First-principles data

According to PBEsol, SrTcO₃ (space group No. 12) has a lowest zone-centre optic mode frequency (negative when imaginary) of 99.06 cm⁻¹.

According to PET-MAD-S 1.6 (machine-learned potential), WCuAl (space group No. 151) has a lowest zone-centre optic mode frequency (negative when imaginary) of 91.34 cm⁻¹.

According to rVV10, RhPCl2 (space group P3m1) has a lowest zone-centre optic mode frequency (negative when imaginary) of 102.8 cm⁻¹.

According to PBEsol, TaMo5 (space group P-3m1) has a lowest zone-centre optic mode frequency (negative when imaginary) of 169.8 cm⁻¹.

According to PBEsol, ordered Ta₀.₆Nb₀.₄W (space group No. 10) has a lowest zone-centre optic mode frequency (negative when imaginary) of 61.98 cm⁻¹.

At the MACE-MPA-0 (machine-learned potential) level, Ta₅Mo₂ (space group No. 139) shows a lowest zone-centre optic mode frequency (negative when imaginary) of 54.45 cm⁻¹.

At the PBEsol level, Ti₆C₃O₂ (space group No. 12) shows a lowest zone-centre optic mode frequency (negative when imaginary) of 252.7 cm⁻¹.

At the PET-OMat-S (machine-learned potential) level, Sr₃Au₂Sn (space group No. 123) shows a lowest zone-centre optic mode frequency (negative when imaginary) of 39.55 cm⁻¹.

According to EAM (force field), Au4Cu (space group I4/m) has a lowest zone-centre optic mode frequency (negative when imaginary) of 71.90 cm⁻¹.

According to PET-OMat-S (machine-learned potential), Pt₄Pd₅Ge₄ (space group No. 87) has a lowest zone-centre optic mode frequency (negative when imaginary) of 30.30 cm⁻¹.

According to MACE-MPA-0 (machine-learned potential), CrRu₂ (space group No. 12) has a lowest zone-centre optic mode frequency (negative when imaginary) of 115.7 cm⁻¹.

At the MEAM (force field) level, Ag₂Cu₃ (space group No. 123) shows a lowest zone-centre optic mode frequency (negative when imaginary) of 45.09 cm⁻¹.

According to PBEsol, Au₃Cu₃Ga (space group No. 176) has a lowest zone-centre optic mode frequency (negative when imaginary) of 55.01 cm⁻¹.

According to SevenNet-l3i5 (machine-learned potential), BaMgCu₂ (space group No. 166) has a lowest zone-centre optic mode frequency (negative when imaginary) of 60.76 cm⁻¹.

According to PBEsol, HfRhPdSn (space group No. 216) has a lowest zone-centre optic mode frequency (negative when imaginary) of 67.54 cm⁻¹.

According to SevenNet-l3i5 (machine-learned potential), ZrCo₂P₂ (space group No. 164) has a lowest zone-centre optic mode frequency (negative when imaginary) of 135.3 cm⁻¹.

At the PBEsol level, Y₅Bi₄Te (space group No. 87) shows a lowest zone-centre optic mode frequency (negative when imaginary) of 46.72 cm⁻¹.

According to PET-MAD-S 1.6 (machine-learned potential), ScNb₂B₆ (space group No. 191) has a lowest zone-centre optic mode frequency (negative when imaginary) of 223.4 cm⁻¹.

According to PBEsol, Rb₃O₄F (space group No. 139) has a lowest zone-centre optic mode frequency (negative when imaginary) of 32.95 cm⁻¹.

According to LDA, HgZnSeTe (space group No. 31) has a lowest zone-centre optic mode frequency (negative when imaginary) of 19.80 cm⁻¹.

According to PBEsol, ScNi₂Cu₄ (space group No. 139) has a lowest zone-centre optic mode frequency (negative when imaginary) of 112.8 cm⁻¹.

According to PET-OMAD-S (machine-learned potential), Nb₄GaC₂P (space group No. 187) has a lowest zone-centre optic mode frequency (negative when imaginary) of 101.2 cm⁻¹.

At the PBEsol level, Ti₄Mo (space group No. 11) shows a lowest zone-centre optic mode frequency (negative when imaginary) of 79.72 cm⁻¹.

According to MACE-MPA-0 (machine-learned potential), ordered IrIn₀.₅Ga₀.₅ (space group No. 123) has a lowest zone-centre optic mode frequency (negative when imaginary) of 57.22 cm⁻¹.